Formula; Symmetry; Functional; Remark; Result
RhCoCr2; I4/mmm; r2SCAN; -; "optical reflectivity R at 450 nm 60 %; optical reflectivity R at 550 nm 58 %; optical reflectivity R at 633 nm 57 %; optical reflectivity R at 650 nm 57 %"
Rh4RuZr5; P4/mmm; r2SCAN; -; "Re εr at 633 nm wavelength -1.4; imaginary part of the dielectric function at 633 nm 12"
C14H14N4S4; C2/c; r2SCAN+rVV10 shifted to the HSE06 gap; -; "absorption threshold for vertical transitions at α = 1 μm⁻¹ 4.26 eV; calculated excess of the optical onset over the energy gap 0.01 eV; absorption threshold for vertical transitions at α = 10 μm⁻¹ 4.40 eV; coefficient of direct absorption for 589 nm light 0.00 per μm; ideal PCE at 0.5 μm absorber thickness (direct transitions only) 0.0 %"
FeCaO2; P-42_1m; r2SCAN+U; -; "principal component of the electric field gradient at the oxygen site 4.59 ×10²¹ V/m²; (Vxx − Vyy)/Vzz at the O site 0.71; magnitude of e²qQ/h at the O site 2.84 MHz; max. NQR freq. (O) 0.788 MHz"
Mn2AgNaCl6; R3; r2SCAN with spin–orbit coupling; -; "MAE/V -0.023 MJ/m³; magnetocrystalline energy -0.016 meV per magnetic atom"
inverse Heusler Mn2NiGa; F-43m; r2SCAN; -; "unscreened free-carrier plasma energy ħω_p 4.26 eV; lowest plasmon excitation energy 15.09 eV; solar energy absorption of an opaque layer 48 %; VLT (10 nm film) 31 %; mean imaginary part of the interband dielectric function from 800 to 2500 nm 26"
Zr2Sc6N; C2/c; r2SCAN; -; "Sc-3d N(EF) per eV per Sc atom 0.68; Zr-4d N(EF) per eV per Zr atom 0.75; N-2p N(EF) per eV per N atom 0.053"
AlMg6Ca; Amm2; r2SCAN; elastically unstable; theoretical density 1.87 g cm⁻³
Cs3InCl4; Cmcm; r2SCAN+rVV10; -; "electron DOS mass mde 1.9 m₀; NC (300 K) 6.5e+19 cm⁻³; E_CB2 − E_CB1 0.13 eV; effective mass of a hole (m*h) 1.4 m₀; density of states effective mass of holes 2.4 m₀; effective density of states for holes at T = 300 K 9.5e+19 cm⁻³"
Zn3CoSr; Pm-3m; r2SCAN; -; "reflectance dip wavelength 480 nm; R at the reflectance dip 36 %"
PdNi2V2; P4/mbm; r2SCAN; -; E_form -0.2 eV per atom
HfCrLi2S4; P2/m; r2SCAN; -; density of states at the Fermi level 0.29 per eV per atom